Computed values

Compound  Case  Theory  Remark  ¹¹⁵In quadrupolar coupling constant C_Q [MHz]  η (EFG)
low-density non-crystalline InGaZnO₄ (mass density 5.24 g/cm³)  In atom (bonded to 4 O; 1.81 Å from the defect) at an O vacancy (charge +2; the missing O was bonded to 1 In, 1 Ga and 1 Zn; nearest metals In at 1.8 Å, Zn at 2.1 Å, Ga at 2.5 Å, Zn at 2.8 Å and Zn at 3.1 Å)  DFT (r2SCAN)  such values missed their lab check, which had only other elements; a learned potential made the glass; includes a lasting rearrangement of the glass  -146  0.55